Calculated properties

[r2SCAN+rVV10] NH/TiN(111) (1 ML, bulk-continuation N sites), surface N atom (bonded to 3 Ti, and to Ti of the adsorbate; 0.2 Å above the adsorbate-free surface's top heavy atom) beside the adsorbed product of the step N-Ti(C5H5)(NMe2)2* + NH3 → N-Ti(C5H5)(NH2)(NMe2)* + HNMe2 (earlier: TiCp(NMe2)3 binds at N-H and loses NMe2 as HNMe2), surface coverage 1.08 nm⁻² (remark: an idealized termination; the product may have lower forms): shortest N-Ti bond distance = 2.08 Å, longest N–Ti bond = 2.10 Å, d(N–Ti_ads) = 1.94 Å